DFT results

* rock-salt TiN [Fm-3m]: DFT (LDA) bulk modulus K 321 GPa [observed: bulk modulus 292 GPa]
* K4SeTe [R-3m]: MACE-MPA-0 (machine-learned potential) bulk modulus K 12 GPa
* germanium-I: DFT-PBEsol bulk modulus K 67 GPa [observed: bulk modulus 77.2 GPa (diamond, 298 K)]
* ordered BaSe0.25S1.75 [P1]: DFT (LDA) bulk modulus K 44 GPa
* ordered Mg2Si0.5Ge0.5 [P4/mmm]: DFT-r2SCAN bulk modulus K 58 GPa
* Li2RhPtGa4 [R-3m]: PET-MAD-S 1.6 (machine-learned potential) bulk modulus K 99 GPa
* Ga4AlP3As2 [Imm2]: PET-MAD-S 1.6+D3(BJ) (machine-learned potential) bulk modulus K 75 GPa
* Li4SeSO8 [P-1]: SevenNet-0 (machine-learned potential) bulk modulus K 35 GPa
* NbMoTaVO8 [Cmm2]: CHGNet 0.3.0 (machine-learned potential) bulk modulus K 145 GPa
* NbTa2C3 [P-3m1]: PET-OMAD-S (machine-learned potential) bulk modulus K 295 GPa
* TiVSiGe [Cm]: PET-OMat-S (machine-learned potential) bulk modulus K 137 GPa
* ilmenite-type lithium tantalate: MACE-MPA-0 (machine-learned potential) bulk modulus K 82 GPa [observed: LiTaO3 (trigonal, R3c): bulk modulus 126.36 GPa (298 K, Hill average of measured adiabatic single-crystal elastic constants)]
* GeSi5C5Sn [P3m1]: GFN1-xTB (tight binding) bulk modulus K 160 GPa
* ordered GaP0.25Sb0.75 [Amm2]: DFT-PBEsol bulk modulus K 57 GPa
* CoPd3Ni2 [C2/m]: PET-OMat-S (machine-learned potential) bulk modulus K 168 GPa
* CrAl3Zn2S8 [R-3m]: PET-OMat-S (machine-learned potential) bulk modulus K 86 GPa